Simulation summary

Calculations on the reaction Si(OH)3-OH + F⁻ (Si–O cleavage, aq) (1 further explicit water, etchant at 1 mol/L, associative path) with ωB97M-V/C-PCM//B3LYP-D4 (remark: this method missed its lab check; the change with temperature is unreliable; with so few waters the barrier may be far off) yield a log₁₀(k_TST/s⁻¹) per bond (80 °C, [etchant] = 1 M) of 4.2.
Calculations on the aqueous cleavage of the Ga-O bond of Ga(OH)2(H2O)-OZn(OH)(H2O)2 (a cluster model of an oxide of In, Ga, Zn or Sn, such as IGZO or ITO) by OH⁻ (3 further explicit waters, etchant at 1 mol/L, hydrolysis) with PBE0-D3(BJ)/SMD//B3LYP-D4 (remark: this method missed its lab check; the change with temperature is unreliable; the metal has fewer neighbors than in many solids, so may react far more easily than its film; the metal may hold too few waters; ωB97M-V's barriers on metals are below measured ones; forms with a further bridge, which can be much lower, were left out) yield a log₁₀(k_TST/s⁻¹) per bond (80 °C, [etchant] = 1 M) of 8.3.